Within PET-OMat-S (machine-learned potential), Sn4Ga2Pt2SrBa (space group Amm2, no. 38) is found to have a lowest optical phonon at the zone centre (negative if imaginary) of 55.38 cm⁻¹. Within HSE06, Sc2HfB6 (space group P6/mmm, no. 191) is found to have a lowest optical phonon at the zone centre (negative if imaginary) of 224.5 cm⁻¹. SiGe (space group P-6m2, no. 187) (+1.2% [0001]/[11-20] shear strain) was studied in Tersoff (force field), where its lowest optical phonon at the zone centre (negative if imaginary) equals 84.52 cm⁻¹. SrCu2O2 (space group I41/amd) (+1% uniaxial strain along [001]) was studied in r2SCAN+D4, where its lowest optical phonon at the zone centre (negative if imaginary) equals 56.08 cm⁻¹, its mean electronic relative permittivity equals 5.587, its long-wavelength refractive index (mean over directions) equals 2.364 and its birefringence (extraordinary less ordinary index) equals -0.084. Within SevenNet-0 (machine-learned potential), GaIn3P3As (space group Amm2, no. 38) is found to have a lowest optical phonon at the zone centre (negative if imaginary) of 61.15 cm⁻¹. Within PET-OMAD-S (machine-learned potential), MgVPd2 (space group P4/mmm) is found to have a lowest optical phonon at the zone centre (negative if imaginary) of 111.8 cm⁻¹. CTe2 (carbon ditelluride) (space group Ibam, no. 72) was studied in optB88-vdW, where its lowest optical phonon at the zone centre (negative if imaginary) equals 38.21 cm⁻¹. Pd5Mg (space group P-62m, no. 189) (same cell size and shape as RuPd5) was studied in SevenNet-0 (machine-learned potential), where its lowest optical phonon at the zone centre (negative if imaginary) equals 77.73 cm⁻¹. SnMnCu2OSe3 (space group Cm, no. 8) was studied in PBEsol, where its lowest optical phonon at the zone centre (negative if imaginary) equals 45.37 cm⁻¹. Within HSE06, Al5GaPAs5 (space group P3m1, no. 156) is found to have a lowest optical phonon at the zone centre (negative if imaginary) of 44.88 cm⁻¹. Within HSE06, beta-tungsten monoboride ([010] axis strained by +2.4%, remaining dimensions unchanged) is found to have a lowest optical phonon at the zone centre (negative if imaginary) of 139.1 cm⁻¹. CdHfO3 (space group R-3) (+2.4% biaxial strain in the (10-10) plane, other dimensions held) was studied in HSE06, where its lowest optical phonon at the zone centre (negative if imaginary) equals 87.21 cm⁻¹.